First-principles data

Calculations on orthorhombic Sr2Au3Bi in Pmmn, no. 59 with DFT-r2SCAN yield a formation energy of -0.8 eV/atom.
Calculations on NdAg8Zn4 in I4/mmm with DFT-r2SCAN yield a plasma energy in r2SCAN of 5.51 eV, a resistivity at 300 K of a square wire 8 nm wide in r2SCAN of 29.9 μΩ cm, a phonon-limited resistivity at 77 K by Ziman's formula in r2SCAN of 3.12 μΩ cm, a Drude lifetime of the electrons at 300 K of 10.5 fs, a rise of the phonon-limited resistivity with temperature at 300 K in r2SCAN of 0.346 % per K and a ratio of the highest to the lowest resistivity by direction in r2SCAN of 1.02.
Calculations on orthorhombic Mg2ZnSe2S in Cmc2_1, no. 36 with AMSET without the carriers' screening of phonons (r²SCAN's bands fitted to HSE06's, with spin-orbit coupling) yield a mobility of holes at 900 K by AMSET of 2 cm²/(V s), a peak power factor with holes at 900 K by AMSET of 5.4 μW/(cm K²), a Seebeck coefficient with 10¹⁹ holes per cm³ at 900 K by AMSET of 513 μV/K, a peak figure of merit with holes at 900 K for an assumed lattice of 0.40, a mobility of holes at 900 K by AMSET along the second-best axis of 2 cm²/(V s) and a rate at which polar phonons scatter holes in the pure crystal at 900 K of 407.3 per ps.
With RPBE, we obtain for tetragonal TiNi4P2 in P4_2/mnm, no. 136 (compare: elements) a band gap in RPBE of 0.00 eV.
Calculations on the (211) surface of Sc3ZnO in Pm-3m with DFT-r2SCAN yield a work function of 3.6 eV.
Calculations on YAlSe3 in Pm with DFT-HSE06 yield a theoretical least direct gap of 2.56 eV.
Calculations on monoclinic AsTe2Se6 in C2/m, no. 12 with vdW-DF-cx yield a volume of 25 Å³/atom.
With isotropic Eliashberg theory in PBEsol, we obtain for monoclinic La4Ga2Sn5 in P2/m, no. 10 a superconducting temperature by isotropic Eliashberg theory of 0.0 K.